DFT results

r2SCAN+SOC gives monoclinic CdPt2Y2 (C2/m, No. 12) a density of states within about 0.4 eV of the Fermi level of 0.561 states/eV per atom.